DFT results

According to r2SCAN, the (001) surface plane of AlMo2Ge3 (P1, triclinic) has a specific surface energy of 1.86 J m-2.

At the r2SCAN+rVV10 level, the (013) surface plane of MgSb2 (Immm, orthorhombic) shows a specific surface energy of 0.52 J m-2.

At the r2SCAN level, the (100) surface of Sc5HfC4 (C2/m) shows a specific surface energy of 1.10 J m-2.

According to PBEsol, the (112) surface plane of orthorhombic heptachromium tricarbide (no spin) has a specific surface energy of 3.57 J m-2.

At the r2SCAN+rVV10 level, the (010) surface of TiMoTc (Cmcm) shows a specific surface energy of 3.18 J m-2.

At the r2SCAN level, the (015) surface plane of IrNi2 (Immm, orthorhombic) shows a specific surface energy of 2.28 J m-2.

At the r2SCAN level, the (10-11) surface plane of PtMg2Ge (P63/mmc, hexagonal) shows a specific surface energy of 1.00 J m-2.

At the r2SCAN+rVV10 level, the (0001) surface plane of BABF (P-62c, hexagonal) shows a specific surface energy of 0.82 J m-2.